First-principles data

clean Rh(111) surface, surface Rh atom (bonded to H and 9 Rh, and to C and B of the adsorbate; 0.1 Å above the adsorbate-free surface's top heavy atom; one of 3 alike) beside intact adsorbed BMe3, coverage 1.01 per nm² | r2SCAN+rVV10 | bond length Rh-H 1.85 Å | shortest bond length Rh-Rh 2.68 Å | longest bond length Rh-Rh 2.74 Å | bond length Rh-C (to the adsorbate) 2.36 Å | bond length Rh-B (to the adsorbate) 2.55 Å